Simulation summary

At the GGA-PBEsol level, the (010) Ta2NbAsP2 surface (space group Amm2) (5.0 Å slab) shows a density of states within about 0.2 eV of the Fermi energy of 0.606 states/eV per atom.
At the DFT-LDA level, the (10-10) surface of BaNi2Ge (space group P63/mmc) (7.1 Å film) shows a work function of 2.3 eV.
According to r2SCAN+D3(BJ), a Sb atom occupying a Bi lattice site (SbBi) in SrBi2S4 (space group R-3m) (site fraction 1/8) has a lattice parameter a of 4.081 Å, a length of lattice vector c of 38.36 Å, a doped-site bond distance d_avg, averaged over the 6 nearest neighbours of 2.852 Å and a relative variation of the volume per atom of -0.447 %.
At the HSE06 hybrid DFT level, Ti4AgCu3Al4 (space group Amm2) shows a density of states within about 0.4 eV of the Fermi energy of 0.362 states/eV per atom, a degree of spin polarisation around EF of 1.40 % and a max. atomic spin moment ms of 1.298 μ_B.
According to HSE06 hybrid DFT, Sc3AlN4 (space group P2/m) has a calculated largest spacing between adjacent energy levels near the Fermi level of 1.272 eV and a calculated energy gap between occupied and unoccupied states of 1.272 eV.
According to HSE06+D3(BJ), TeAsCl (space group P3m1) (remark: doubtful: it includes the strain energy of another functional's geometry) has a ΔEf of -0.3 eV atom⁻¹.
At the r2SCAN meta-GGA level, the neutral In self-interstitial (In_i) in Hf4InC2As (space group P-6m2) (vs. pure elements, 32 atoms/cell) shows an E_f of 2.1 eV.
According to r2SCAN meta-GGA, a Cl atom occupying a F lattice site (ClF) (5-fold site) in FrRbMnF5 (space group Pmmm) (site fraction 1/20) has a calculated largest spacing between adjacent energy levels near the Fermi level of 1.275 eV and a calculated energy gap between occupied and unoccupied states of 1.275 eV.
At the MACE-MPA-0+D3(BJ) (machine-learned potential) level, RuAgAuO5 (space group Imm2) shows a volume of 15 A^3/atom.
According to PET-MAD-S 1.6+D3(BJ) (machine-learned potential), GaAlIn3BP6 (space group Cm) has an aggregate shear-wave velocity VS of 3.159 km/s and a Debye temperature derived from elastic moduli of 380.4 K.
According to r2SCAN+rVV10, neutral interstitial Cu (Cu_i) in Ba2SrB2O6 (space group C2/m) (vs. pure elements, 33 atoms/cell) has an E_f of 4.7 eV.
At the GGA-PBEsol level, the (11-20) surface of Ba2AuCu (space group R3m) (11.4 Å film) shows a γ_surf of 0.6 J/m2.
According to HSE06+D3(BJ), Cd3HgO4 (space group Pmmm) has a calculated electronic band gap of 0.0 eV.
At the HSE06 hybrid DFT level, the (101) La3Cr2N6 surface (space group I4/mmm) (11.2 Å slab) (remark: doubtful) shows a magnetic moment per atom of 0.3 μB/atom.
At the r2SCAN meta-GGA level, the (101) AuAgIn4 surface (space group P4/mmm) (3.8 Å slab) shows a γ_surf of 0.6 J/m2.
According to GGA-PBEsol, the (110) MgZr2Rh surface (space group P4mm) (9.1 Å slab) has a calculated electronic band gap of 0.0 eV.
At the GGA-PBEsol level, DyCu2Si2 (space group I4/mmm) shows a magnetic moment per atom of 0.9 μB/atom.
At the HSE03 level, a (001) film of calcium ruthenium trioxide (CaRuO3) (around 8 angstroms thick, outermost oxygen swapped out for selenium) shows a magnetic moment per atom of 0.2 μB/atom.
According to BEEF-vdW, a neutral Al vacancy (VAl) in CeAl2Ge2 (space group P-3m1) (30-atom supercell) has a net spin magnetization integrated over the cell of 6.472 μ_B and a max. atomic spin moment ms of 0.944 μ_B.
At the r2SCAN meta-GGA level, neutral Mg on the Sc site (MgSc) in MgScPd4Sn2 (space group R-3m) (32-atom supercell) shows an average outward relaxation of the first-neighbor shell around the defect of 0.002 Å and a largest displacement magnitude among host-lattice atoms of 0.035 Å.
According to HSE06 hybrid DFT, Cu substituting for Ir (next to 8 Ir and 4 Ru) in RuIr3 (space group P4/mmm) (1 in 24) has a substitutional energy of 0.9 eV.
According to r2SCAN meta-GGA, Y3Au5 (space group P-62m) has a density of states within about 0.2 eV of the Fermi energy of 0.545 states/eV per atom.
At the r2SCAN+rVV10 level, 4Hb-tantalum diselenide (space group P63/mmc) shows a lattice parameter a of 3.470 Å and a length of lattice vector c of 25.26 Å. Measurements on it find a = 3.46, c = 25.188 Å (4Hb).
At the GGA-PBEsol level, O substituting for N (next to 6 Zr) in HfZr3N4 (space group P4/mmm) (1 in 16) shows a substitutional energy of -1.4 eV.